Computed values

Q: What does r²SCAN+rVV10 with HSE06 band edges give for the 1L PtS$_{2}$/Bi(01-12) interface (remark: this method failed a lab check: a barrier's change between two contacts, against spectra)?
A: The n-type Schottky barrier height is 0.616 eV and the p-type Schottky barrier height is 2.03 eV.

Q: What does r²SCAN+rVV10 give for P-3m1 NiTe$_{2}$(0001) on Pm-3m Pd$_{3}$Sn(111)?
A: The interface separation energy is 1.45 J/m^2, the closest atomic contact across the interface is 2.66 Å and the Φ(NiTe$_{2}$) − Φ(Pd$_{3}$Sn) is -0.0647 eV.

Q: What does r²SCAN+rVV10 give for Pm-3n V$_{3}$Sb(110) on R-3m PdCoO$_{2}$(0001)?
A: The interface separation energy is 6.03 J/m^2, the closest atomic contact across the interface is 2.33 Å and the Φ(V$_{3}$Sb) − Φ(PdCoO$_{2}$) is -0.678 eV.

Q: What does r²SCAN+rVV10 with HSE06 band edges give for Al(111) bonded to LiF(110) (rock salt structure)?
A: The n-type Schottky barrier height is 4.52 eV.

Task: estimate the r²SCAN+rVV10 result for P2$_{1}$ HfZrO$_{4}$(10-2) [ferroelectric hafnia (210)] on C2/c Nb$_{2}$O$_{5}$(100).
Answer: interface separation energy 1.92 J/m^2, closest atomic contact across the interface 1.98 Å and interface dipole barrier -0.688 eV

Task: estimate the r²SCAN+rVV10 result for P4/nmm BiOF(001) on P-4m2 InGaAs$_{2}$(001) [zincblende (100)].
Answer: interface separation energy 0.431 J/m^2, closest atomic contact across the interface 2.07 Å and interface dipole barrier -0.847 eV

Q: What does r²SCAN+rVV10 with HSE06 band edges give for P-3m1 La2O3(01-11) on I-42d AgAlTe2(101), fit 2?
A: The valence-band edge of La$_{2}$O$_{3}$ above that of AgAlTe$_{2}$ is -2.48 eV and the conduction-band edge of La$_{2}$O$_{3}$ above that of AgAlTe$_{2}$ is 0.836 eV.

Task: estimate the r²SCAN+rVV10 result for P6/mmm YGa$_{2}$(0001) on Fm-3m Rh(111).
Answer: interface separation energy 4.09 J/m^2, closest atomic contact across the interface 2.54 Å and Φ(YGa$_{2}$) − Φ(Rh) -1.40 eV

Task: estimate the r²SCAN+rVV10 result for Fd-3m LaRh2(110) on Pm-3m Sr3BiN(110).
Answer: closest atomic contact across the interface 2.01 Å and interface dipole barrier 2.33 eV

Task: estimate the r²SCAN+rVV10 result for P3121 Te(10-10) on Fm-3m K2PtCl6(111).
Answer: interface separation energy 0.229 J/m^2, closest atomic contact across the interface 3.37 Å and interface dipole barrier -0.155 eV

Q: What does a dielectric-dependent hybrid with spin–orbit coupling give for BaZr$_{0.5}$Ti$_{0.5}$O$_{3}$/BaZrO$_{3}$, (001) orientation, at the in-plane lattice constant of La$_{0.5}$Bi$_{0.5}$LuO$_{3}$ (remark: this method failed a lab check: barrier for electrons)?
A: The conduction-band edge of BaZrO$_{3}$ above that of BaZr$_{0.5}$Ti$_{0.5}$O$_{3}$ is 0.881 eV.

Task: estimate the r²SCAN+rVV10 result for P4/mmm MnGa(101) on C2/c CaAl$_{4}$O$_{7}$(100) (remark: this method failed a lab check: work of separation).
Answer: interface separation energy 0.747 J/m^2

Task: estimate the r²SCAN+rVV10 result for Fm-3m SrTe(100) on P4$_{2}$/mnm SnO$_{2}$(100).
Answer: interface separation energy 1.07 J/m^2, closest atomic contact across the interface 2.35 Å and interface dipole barrier -2.09 eV

Q: What does r²SCAN+rVV10 give for Na(110) on LiF(001) (rock salt structure) (remark: this method failed a lab check: a work of adhesion's change between two substrates)?
A: The work of interfacial separation per unit area is 0.110 J/m^2, the work of adhesion W$_{ad}$ (at most 2γ_metal) is 0.115 J/m^2 and the contact angle (CA) is 124 °.

Task: estimate the DFT-r2SCAN result for the Nb$_{0.7}$Si$_{0.3}$O$_{2.35}$/4H-SiC insulator-semiconductor interface (remark: a learned potential made the glass).
Answer: dielectric film density 3.04 g/cc and relative permittivity of the insulating film at optical frequencies 3.16

Task: estimate the r²SCAN+rVV10 result for I4/mmm In(101) on P-31m Ta$_{2}$N(0001).
Answer: interface separation energy 2.90 J/m^2, closest atomic contact across the interface 2.91 Å and Φ(In) − Φ(Ta$_{2}$N) -0.935 eV

Task: estimate the r²SCAN+rVV10 result for Pnma BaBr$_{2}$(001) on R-3c Al$_{2}$O$_{3}$(0001).
Answer: interface separation energy 1.10 J/m^2, closest atomic contact across the interface 2.46 Å and interface dipole barrier -0.664 eV

Task: estimate the r²SCAN+rVV10 result for Pnma Co$_{2}$Si(001) on R-3m YOF(0001), fit 2.
Answer: closest atomic contact across the interface 2.20 Å and interface dipole barrier 0.968 eV

Task: estimate the r²SCAN+rVV10 result for I4/mcm Ta$_{5}$Si$_{3}$(110) on P6$_{3}$/mmc La(0001).
Answer: interface separation energy 3.20 J/m^2, closest atomic contact across the interface 2.90 Å and Φ(Ta$_{5}$Si$_{3}$) − Φ(La) 0.745 eV

Task: estimate the r²SCAN+rVV10 result for Pna2$_{1}$ ZnSiN$_{2}$(100) on P6$_{3}$mc ZnO(10-10).
Answer: interface separation energy 3.26 J/m^2, closest atomic contact across the interface 1.71 Å and interface dipole barrier 0.615 eV

Task: estimate the r²SCAN+rVV10 result for Fm-3m PbSe(100) on P-4m2 InGaP$_{2}$(100) [zincblende (110)].
Answer: interface separation energy 0.485 J/m^2, closest atomic contact across the interface 2.73 Å and interface dipole barrier -0.512 eV

Q: What does r²SCAN+rVV10 give for R-3m CaGa$_{2}$As$_{2}$(10-14) on R-3c Al$_{2}$O$_{3}$(0001)?
A: The interface separation energy is 1.33 J/m^2, the closest atomic contact across the interface is 2.31 Å and the interface dipole barrier is 1.11 eV.

Q: What does r²SCAN+rVV10 give for Fm-3m GeTe(110) on Pnma LaScO$_{3}$(001)?
A: The interface separation energy is 1.02 J/m^2, the closest atomic contact across the interface is 1.91 Å and the interface dipole barrier is 1.77 eV.

Q: What does r²SCAN+rVV10 give for P4/mmm FePt(001) on Pm-3m BaSnO$_{3}$(100) (remark: this method failed a lab check: work of separation)?
A: The interface separation energy is 2.28 J/m^2.

Task: estimate the r²SCAN+rVV10 with HSE06 band edges result for Au(111) bonded to HfO$_{2}$(−111) (baddeleyite structure).
Answer: n-type Schottky barrier height 2.43 eV
In the lab, Au on HfO2 shows a Schottky barrier for electrons of 3.7 eV (ALD film on (100) Si, internal photoemission).

Task: estimate the r²SCAN+rVV10 result for P4/mmm MnIr(101) on I4$_{1}$/amd TaBO$_{4}$(110) (remark: this method failed a lab check: work of separation).
Answer: interface separation energy 1.63 J/m^2

Q: What does r²SCAN+rVV10 give for P63/mmc K3As(0001) on Pm-3m BaSnO3(100)?
A: The interface separation energy is 1.43 J/m^2, the closest atomic contact across the interface is 2.55 Å and the interface dipole barrier is -2.31 eV.

Task: estimate the r²SCAN+rVV10 with HSE06 band edges result for Fm-3m HfO$_{2}$(111)/P6$_{3}$mc ZnO(0001)A, fit 2.
Answer: valence-band edge of HfO$_{2}$ above that of ZnO -0.699 eV and conduction-band edge of HfO$_{2}$ above that of ZnO 2.21 eV
When the interface of ZnO with HfO2 is measured, the conduction band offset is 2.29 eV (HfO2's edge is the higher).

Q: What does dielectric-dependent PBE0 give for the Zr$_{0.6}$Y$_{0.4}$O$_{1.8}$/4H-SiC insulator-semiconductor interface (remark: a learned potential made the glass)?
A: The calculated electronic band gap of the insulating layer is 5.69 eV.

Q: What does r²SCAN+rVV10 give for Pnnm RuP$_{2}$(101) on Ia-3 Mg$_{3}$P$_{2}$(100)?
A: The interface separation energy is 1.56 J/m^2, the closest atomic contact across the interface is 2.20 Å and the interface dipole barrier is 0.517 eV.

Q: What does r²SCAN+rVV10 with HSE06 band edges give for Pnnm InS(101)/R-3m Ba$_{3}$Nb$_{2}$O$_{8}$(0001)?
A: The valence-band edge of InS above that of Ba$_{3}$Nb$_{2}$O$_{8}$ is 3.08 eV and the conduction-band edge of InS above that of Ba$_{3}$Nb$_{2}$O$_{8}$ is -1.22 eV.

Task: estimate the r²SCAN+rVV10 result for CoAl(110) bonded to Al$_{2}$O$_{3}$(11−20) (corundum structure) (remark: this method failed a lab check: a work of adhesion's change between two substrates).
Answer: work of interfacial separation per unit area 1.29 J/m^2, work of adhesion W$_{ad}$ (at most 2γ_metal) 1.29 J/m^2 and contact angle (CA) 121 °